compound & symmetry & case & functional & remark & result \\
\hline
MnNiZn4Cd2 & P4/mmm & - & DFT (LDA) & - & net magnetic moment 0.38 μB/atom \\
tetragonal LiAgWO$_4$ & I$\bar{4}$, tetragonal & - & MACE-MPA-0 (machine-learned potential) & - & elastic constant C44 15.62 GPa; Poisson's ratio (Hill average) 0.344; longitudinal speed of sound in a polycrystal 3.136 km/s; transverse speed of sound in a polycrystal 1.529 km/s; elastic Debye temperature 198.2 K \\
monoclinic CCl$_3$F$_3$Pb & C2/m, monoclinic & - & r²SCAN+rVV10+SOC & - & volume 23.1 Å³/atom \\
tetragonal ZrTi$_7$Au$_2$Ag$_2$ & I4mm, tetragonal & +0.75% biaxial strain in the (001) plane & EAM (force field) & doubtful: it relaxed to a cell whose proportions differ from the given one's by over 8% & volume 18.5 Å³/atom \\
tetragonal TaV$_5$Rh$_2$ & P$\bar{4}$m2, tetragonal & -1% biaxial strain in the (001) plane & hybrid DFT (HSE06) & - & calculated band gap 0.00 eV \\
rhombohedral SrBiFeNbO$_6$ & R3, rhombohedral & -1.5% biaxial strain in the (0001) plane & hybrid DFT (HSE06) & - & calculated band gap 2.30 eV \\
rhombohedral Pb$_7$Se$_3$Te$_4$ & R$\bar{3}$m, rhombohedral & R-3m order with 29% unlike pairs & DFT-PBEsol & - & energy relative to the R3m order -0.048 meV/atom \\
triclinic C$_2$H$_8$ClN$_5$O & P$\bar{1}$, triclinic & -4.5% uniaxial strain along [001], other dimensions held & r²SCAN+D4 & doubtful & mean electron effective mass 4.75 m_e \\
tetragonal PdNiInSn & P4mm, tetragonal & - & DFT (r2SCAN) & - & volume 17.7 Å³/atom \\
monoclinic C$_5$H$_{14}$ClN$_3$ & P2$_1$/c, monoclinic & at 2 GPa & PBEsol+D3(BJ) & - & calculated smallest direct gap 4.439 eV \\
tetragonal CeY$_2$In$_3$ & P4/mmm, tetragonal & - & PET-OMat-S (machine-learned potential) & - & volume 26.9 Å³/atom \\
rhombohedral In$_2$BiSe & R$\bar{3}$m, rhombohedral & - & r²SCAN+D4 & - & formation energy -0.24 eV/atom \\
rhombohedral Ti$_2$Mo$_2$C$_3$ & R3m, rhombohedral & on the lattice of Ti2Cr2C3 & DFT-PBEsol & - & calculated band gap 0.00 eV \\
tetragonal Co$_2$TiSi$_2$ & I4/mmm, tetragonal & - & DFT (r2SCAN) & - & volume 12.6 Å³/atom \\
monoclinic Co$_2$Cu$_4$Al & C2/m, monoclinic & - & DFT-PBEsol & - & net magnetic moment 0.24 μB/atom \\
monoclinic C$_6$H$_8$P$_8$S$_8$ & C2/m, monoclinic & at 3 GPa & rVV10 & - & density 2.297 g/cm³; mean distance to the nearest neighbour 1.667 Å; mean distance from the P site to its first shell of neighbours 1.596 Å \\
tetragonal Au$_2$HgSiSe$_4$ & I$\bar{4}$2m, tetragonal & - & DFT (LDA) & - & formation energy -0.11 eV/atom \\
hexagonal ZnPbGe$_4$N$_2$ & P$\bar{6}$m2, hexagonal & - & r²SCAN+rVV10 & - & formation energy 0.38 eV/atom \\
RhPdIn2 & Fm-3m & - & DFT (LDA) & - & density of states within about 0.2 eV of the Fermi level 0.513 states/eV per atom; mean Fermi velocity 6.722 10⁵ m/s; shear modulus (Hill average) 30.24 GPa; Young's modulus (Hill average) 85.71 GPa; energy relative to the P4/mmm (form 1) structure 6.62 meV/atom; Poisson's ratio (Hill average) 0.417 \\
trigonal ZrMo$_2$O$_8$ (zirconium molybdate) & P$\bar{3}$m1, trigonal & - & DD-RSH-CAM & - & calculated smallest direct gap 6.287 eV \\
YZrFeGe2 & C2/m & - & r²SCAN+rVV10 & - & formation energy -0.61 eV/atom \\
monoclinic HfNb$_2$MoC$_4$ & C2/m, monoclinic & +1.5% uniaxial strain along [001] & DFT (r2SCAN) & - & density of states within about 0.2 eV of the Fermi level 0.398 states/eV per atom; energy relative to the unstrained cell 2.845 meV/atom; uniaxial stress, positive in tension 5.539 GPa \\
monoclinic S (sulphur) & C2/c, monoclinic & - & rev-vdW-DF2 & - & hole mass (harmonic mean over directions) 0.401 m_e \\
rhombohedral BaCa$_2$Zn$_2$Ga$_2$ & R$\bar{3}$m, rhombohedral & - & DFT (r2SCAN) & - & formation energy -0.41 eV/atom \\